Calculated properties

| crystal | space group | system | functional | remark | result |
|---|---|---|---|---|---|
| H diffusion into the Al/Sc-terminated Al3Sc(111) surface | - | the most weakly bound atom of an adsorbed layer of 10.3 H atoms/nm² (9 per cell), with the others left on the surface, from its most stable site up to 2.15 Å deep to that 2.15 to 4.3 Å deep, no tunneling | BEEF-vdW + harmonic transition-state theory on rescaled rev-vdW-DF2 geometries and vibrations | not checked against measurements | log10 k (k in s⁻¹) at 200 °C 7.5; log10 k (k in s⁻¹) at 300 °C 8.5; log10 k (k in s⁻¹) at 400 °C 9.3 |
| 3C-SiC | - | rhodium at the carbon position (RhC), q = +1 | PBEsol (partly with r2SCAN force constants) + T-matrix | not checked against measurements; the defect's scattering is probably a little low; a weak resonance can come from the cell's size; from a small supercell, whose images affect the defect strongly | phonon frequency at the scattering resonance 2.8 THz |
| alpha-quartz SiO2 | P3221 | C on Si's site next to F on O's site, in its lowest form at each charge | DFT-HSE06 | the supercell may bias an open shell's anisotropy; not checked against measurements | P_min (q = 0), lowest principal value of the elastic dipole tensor P_ij (P > 0 for expansion) -5.9 eV; intermediate principal elastic dipole component, charge 0 (sign convention: positive = expansive) -4.5 eV; largest principal value of the elastic dipole tensor in charge state 0 (positive for lattice expansion) 8.1 eV |
| adsorbed O atom on the Si-terminated IrSi(011) surface (axes b < a < c) | - | - | rev-vdW-DF2 | - | total net Bader charge summed over the adsorbate atoms -1.27 e; adsorbate-induced work function change, one adsorbate per 1.57 nm² 0.24 eV; highest adsorbate normal-mode frequency (harmonic approximation) 739 cm-1 |